We ran MACE-MPA-0+D3(BJ) (machine-learned potential) on YScAl2N4 (C2/m, monoclinic) and found that its cell volume per atom is 10.5 Å^3/atom. We ran HSE06 on RbY2TlS4 (P-6m2) (on the lattice of RbY2TlSe4) and found that its calculated energy band gap is 2.76 eV. We ran HISS on V4NiGa (Cmmm, orthorhombic) and found that its density of states N(E) averaged over approximately EF ± 0.2 eV is 0.689 states/eV per atom. When PbSnSSe (R3m) is calculated with r2SCAN, the calculated direct gap Eg,dir is 0.289 eV. We ran r2SCAN on Al2B3N5 (Imm2, orthorhombic) (external pressure of 6 GPa) and found that its a-axis lattice constant is 2.739 Å, its b lattice parameter is 13.63 Å, its c-axis lattice parameter is 3.978 Å, its density ρ is 3.498 g/cm3, its average nearest-neighbor distance is 1.629 Å and its minimum distance from N to its nearest neighbors is 1.570 Å. We ran MVS on HfZrSe3Te (P3m1, trigonal) (under uniaxial strain of -2.25% in the [1-100] direction) and found that its calculated energy band gap is 0.00 eV. When YAu2Si2 (I4/mmm, tetragonal) ([110], [001] shear strain component = +2.25%) is calculated with PET-MAD-S 1.6 (machine-learned potential), the E_strain is 0.975 meV atom⁻¹ and the τ_shear is 0.824 GPa. We ran HSE06 on CoAl5 (Pmmm, orthorhombic) and found that its min. optical phonon freq. at Γ (imag. as negative) is 111.7 cm⁻¹. We ran TASK on HfP2O6F2 (P-3m1, trigonal) (remark: doubtful) and found that its hole effective mass (harmonic mean over directions) is 2.281 m_0. When 4H hexagonal Ag (+1% (0001) biaxial strain) is calculated with EAM (force field) (remark: without LO-TO splitting), the maximum zone-center phonon frequency (no LO-TO splitting) is 172 cm⁻¹. When AuCuAl2Se4 (I-4, tetragonal) is calculated with rVV10, the calculated energy band gap is 0.48 eV. We ran r2SCAN on Mg3HgO4 (P-43m) and found that its cell volume per atom is 13.1 Å^3/atom.